Computed values

At the RPBE//r2SCAN+rVV10 level, the reaction Al(CF3COO)* + F* + CF3COOH(g) → Al(CF3COO)2* + HF(g) at a top Al atom (originally bonded to 3 F and 3 O) on fluorinated α-phase Al2O3(0001) with 10.2 F per square nanometre (in a rebuilt form of the surface, 1.37 nm² cell) (remark: not checked against measurements; the surface has many rebuilt forms, and lower ones may exist) shows a reaction energy of the ligand's uptake of 0.32 eV.
According to RPBE//r2SCAN+rVV10, the reaction Hf* + F* + SiCl4(g) → HfCl* + SiFCl3(g) at a top Hf atom (originally bonded to 6 F) on HfF4(-111) (1.78 nm² cell) (remark: not checked against measurements) has a reaction energy of the ligand's uptake of -0.16 eV.
At the ωB97M-V//r2SCAN+rVV10 level, the reaction Hf(PMe3)* + PMe3(g) → Hf(PMe3)2* at a top Hf atom (originally bonded to 6 F; already out on the surface, 6.3 Å from its lattice site) on fluorinated monoclinic HfO2(-111), with 18.3 F per nm² (in a rebuilt form of the surface, 1.31 nm² cell) (remark: not checked against measurements; a state may be metastable; the surface has many rebuilt forms, and lower ones may exist; the surface is metastable, as it has a lower form) shows a reaction energy of the ligand's uptake of -1.42 eV.
According to r2SCAN+rVV10, the reaction Sn(OCH3)3* + F* + CH3OH(g) → Sn(OCH3)4* + HF(g) at a top Sn atom (originally bonded to 6 F) on SnF4(001) (1.65 nm² cell) (remark: not checked against measurements; a state may be metastable) has a reaction energy of the ligand's uptake of 0.62 eV.
According to RPBE//r2SCAN+rVV10, the reaction Zr(PMe3)* + PMe3(g) → Zr(PMe3)2* at a top Zr atom (originally bonded to 6 F) on ZrF4 in the amorphous phase (1.39 nm² cell) (remark: not checked against measurements; a state may be metastable; one site of one small amorphous model) has a reaction energy of the ligand's uptake of 0.71 eV.
At the HSE06-D3(BJ)//r2SCAN+rVV10 level, the reaction Al* + F* + Sn(acac)2(g) → Al(acac)* + SnF(acac)(g) at a top Al atom (originally bonded to 6 F) on α-AlF3(01-12) at its sixfold site (1.92 nm² cell) (remark: not checked against measurements) shows a reaction energy of the ligand's uptake of -1.45 eV.
At the RPBE//r2SCAN+rVV10 level, the reaction La(NH2)* + Cl* + NH3(g) → La(NH2)2* + HCl(g) at a top La atom (originally bonded to 8 Cl) on LaCl3(10-10) (1.96 nm² cell) (remark: not checked against measurements) shows a reaction energy of the ligand's uptake of 1.25 eV.
At the HSE06-D3(BJ)//r2SCAN+rVV10 level, the reaction Zr(CO)* + CO(g) → Zr(CO)2* at the added Zr atom (originally bonded to 6 F) on β-ZrF4(100) with one added ZrF4 unit (1.54 nm² cell) (remark: not checked against measurements) shows a reaction energy of the ligand's uptake of -0.30 eV.
At the HSE06-D3(BJ)//r2SCAN+rVV10 level, the reaction Zn* + F* + Al(CH3)3(g) → Zn(CH3)* + AlF(CH3)2(g) at a top Zn atom (originally bonded to 5 F) on ZnF2(101) (1.32 nm² cell) (remark: not checked against measurements) shows a reaction energy of the ligand's uptake of -0.13 eV.
At the rev-vdW-DF2//r2SCAN+rVV10 level, the reaction Ti(Me2amd)* + F* + H(Me2amd)(g) → Ti(Me2amd)2* + HF(g) (Me2amd = N,N'-dimethylacetamidinate) at a top Ti atom (originally bonded to 4 O and 2 F) on fluorinated anatase TiO2(101) at an F density of 10.3 per nm² (1.16 nm² cell) (remark: not checked against measurements; a state may be metastable) shows a reaction energy of the ligand's uptake of 0.58 eV.
According to r2SCAN+rVV10, the reaction Mg(tfac)* + F* + Htfac(g) → Mg(tfac)2* + HF(g) (tfac = trifluoroacetylacetonate) at a top Mg atom (originally bonded to 5 F) on MgF2(110) (1.58 nm² cell) (remark: not checked against measurements; a state may be metastable) has a reaction energy of the ligand's uptake of 0.46 eV.
At the r2SCAN+rVV10 level, the reaction Ga(C2H5)* + F* + Zn(C2H5)2(g) → Ga(C2H5)2* + ZnF(C2H5)(g) at a top Ga atom (originally bonded to 5 F) on amorphous GaF3 (1.39 nm² cell) (remark: not checked against measurements; a state may be metastable; one site of one small amorphous model) shows a reaction energy of the ligand's uptake of 0.56 eV.